Simulation summary

formula, system, functional, remark, result
the reaction Si2Cl6* → SiCl2SiCl3* + Cl* on Mo/Si-terminated tetragonal MoSi2(110), -, harmonic transition-state theory on optB88-vdW//rev-vdW-DF2, "the same calculation in rev-vdW-DF2 missed its lab check on barriers; the barrier may be too low, as DFT didn't follow the whole path; it probably has a faster way to split", "log10 of the forward rate constant in s⁻¹ (200 °C) 11.8; log10 of the forward rate constant in s⁻¹ (300 °C) 11.9; log10 of the forward rate constant in s⁻¹ (400 °C) 12.0; log10 of the backward rate constant in s⁻¹ (300 °C, per site at unit coverages) 3.2; log10 of the reaction probability per collision from the gas (300 °C) 0.0"
"CHCHCCHCH* → CHCHCCHC* + H* step on the (001) face of Al/Cu-terminated η2-CuAl, indexed with b < c < a", -, harmonic transition-state theory on r2SCAN+rVV10//rev-vdW-DF2, the same calculation in rev-vdW-DF2 missed its lab check on barriers, "log10 of the forward rate constant in s⁻¹ (200 °C) -6.9; log10 of the forward rate constant in s⁻¹ (300 °C) -3.3; log10 of the forward rate constant in s⁻¹ (400 °C) -0.8; log10 of the backward rate constant in s⁻¹ (300 °C, per site at unit coverages) 5.1"
ALD surface step MoF₅* + Al* → MoF₄* + AlF* on Mo(110) with 14.3 nm⁻² of preadsorbed Al, simulation cell of 1.12 nm² in the surface plane, harmonic transition-state theory on rev-vdW-DF2, "this method missed its lab check on clean surfaces' barriers; an adsorbed state may be short-lived; it may split as it lands; may be too fast, as any rise to the separated fragments isn't counted", "log10 of the forward rate constant in s⁻¹ (200 °C, per site at unit coverages) 7.7; log10 of the forward rate constant in s⁻¹ (300 °C, per site at unit coverages) 8.7; log10 of the forward rate constant in s⁻¹ (400 °C, per site at unit coverages) 9.4"
dissociation of adsorbed CF₂O into adsorbed CFO and F on Ir(100), -, harmonic transition-state theory on optB88-vdW//rev-vdW-DF2, the same calculation in rev-vdW-DF2 missed its lab check on barriers, "log10 of the forward rate constant in s⁻¹ (200 °C) 11.9; log10 of the forward rate constant in s⁻¹ (300 °C) 11.9; log10 of the forward rate constant in s⁻¹ (400 °C) 12.0; log10 of the backward rate constant in s⁻¹ (300 °C, per site at unit coverages) 3.8; log10 of the reaction probability per collision from the gas (300 °C) -0.1"
"surface reaction SiI₄_ads → SiI₃_ads + I_ads on CoSi₂(110), Co/Si termination", -, harmonic transition-state theory on RPBE//rev-vdW-DF2, "the reactant is unbound in this method, so this means little", log10 of the forward rate constant in s⁻¹ (200 °C) 11.6; log10 of the forward rate constant in s⁻¹ (300 °C) 11.8; log10 of the forward rate constant in s⁻¹ (400 °C) 11.9
N₂O* → N₂* + O* step on an Ru(0001) slab with 1.9 chd per nm² already adsorbed, "1.59 nm² cell, chd: 1,3-cyclohexadiene", harmonic transition-state theory on r2SCAN+rVV10//rev-vdW-DF2, the same calculation in rev-vdW-DF2 missed its lab check on clean surfaces' barriers, "log10 of the forward rate constant in s⁻¹ (200 °C) 9.8; log10 of the forward rate constant in s⁻¹ (300 °C) 10.4; log10 of the forward rate constant in s⁻¹ (400 °C) 10.9; log10 of the backward rate constant in s⁻¹ (300 °C, per site at unit coverages) -12.5; log10 of the reaction probability per collision from the gas (300 °C, if the layer doesn't block it) 0.0"
CHCCHCHC* → CCHCHC* + CH* on Al-terminated Ni₂Al₃(10-11), -, harmonic transition-state theory on RPBE//rev-vdW-DF2, -, "log10 of the forward rate constant in s⁻¹ (200 °C) -1.8; log10 of the forward rate constant in s⁻¹ (300 °C) 0.8; log10 of the forward rate constant in s⁻¹ (400 °C) 2.6; log10 of the backward rate constant in s⁻¹ (300 °C, per site at unit coverages) -4.8"
reaction AlH3(N(CH3)3)* → AlH3* + N(CH3)3* on Al-terminated θ-CuAl2(001) precovered with 2.2 Me-amd per nm², "1.83 nm² cell, Me-amd: N,N'-dimethylacetamidinate", harmonic transition-state theory on optB88-vdW//rev-vdW-DF2, "the same calculation in rev-vdW-DF2 missed its lab check on clean surfaces' barriers; the layer has a lower arrangement that the search missed; the layer rearranges into a higher form than its reference, and a lower one may exist; no saddle, and the path may rise further; may be too fast, as any rise to the separated fragments isn't counted", "log10 of the forward rate constant in s⁻¹ (200 °C) 1.7; log10 of the forward rate constant in s⁻¹ (300 °C) 3.6; log10 of the forward rate constant in s⁻¹ (400 °C) 5.0; log10 of the reaction probability per collision from the gas (300 °C, if the layer doesn't block it) -3.6"